DFT results

When Y2CuAgSn in Pm is calculated with PBEsol, the mean atomic volume is 21.7 A^3/atom.